Calculated properties

As2 Cu1 Pd1 Sr2 (P-6m2), neutral Cu-on-Pd antisite defect (Cu(Pd)), relative to the pure elements, supercell of 24 atoms / WC (remark: doubtful: it includes the strain energy of another functional's geometry) / formation energy 0.47 eV
Sr4SbTe3 (Pm-3m), neutral Te vacancy, 32-atom cell / WC / average DOS within approximately ±0.4 eV of the Fermi level 0.404 states/eV per atom
Ag1 Ga1 Se4 Zn2 (I-42m), Pb substituting for Ga (Pb(Ga)), on 1 of 4 sublattice sites / DFT-HSE06 / calculated largest eigenvalue gap in the neighborhood of the Fermi level 0.740 eV / calculated gap between the highest occupied and lowest unoccupied levels 0.000 eV
potassium iododichloride (C2/c), (001) surface plane, 4.3 Å thick film / r²SCAN+D3(BJ)-ATM+SOC / ionisation energy 6.59 eV
ordered In0.375Ga0.5Al0.125N (Pm), neutral native In interstitial (In(i)), relative to the pure elements, supercell of 32 atoms / MACE-MPA-0 (machine-learned potential) / formation energy 5.44 eV
gadolinium sesquitelluride (Pnma), (001) surface plane, 11.6 Å thick film / DFT-HSE06 / net magnetization 2.80 μB/atom
Nb5Ru3 (P4/mmm), neutral Nb-on-Ru antisite (site 1 of 2), 32-atom cell, Ru-rich / SevenNet-0 (machine-learned potential) / formation energy 0.72 eV
As3 Ga4 N1 (Amm2), neutral native Ga interstitial (Ga(i)), relative to the pure elements, supercell of 32 atoms / DFT-PBEsol / formation energy 0.16 eV
Cr2 O8 Sc1 Y1 (I-4m2), (100) surface plane, 6.9 Å thick film / DFT-HSE06 / ionisation energy 6.97 eV
ordered In0.6Al0.4As0.4Sb0.6 (Cm), Cd substituting for Al (Cd(Al)) (site 2 of 2), on 1 of 6 sublattice sites / PBEsol+D3(BJ) / calculated gap between the highest occupied and lowest unoccupied levels 0.000 eV
Na3NbS2Se2 (Fmm2) / DFT-HSE06 / calculated largest eigenvalue gap in the neighborhood of the Fermi level 2.333 eV / calculated gap between the highest occupied and lowest unoccupied levels 2.333 eV
Al3 Co1 Cu3 Ir2 (Fmm2) / DFT-r2SCAN / density 10.45 g/cm^3 / ⟨dNN⟩ 2.479 Å / lattice parameter a 4.166 Å / b-axis length 12.51 Å / lattice parameter c 8.716 Å / mean Co–neighbor distance (8 nearest neighbors) 2.518 Å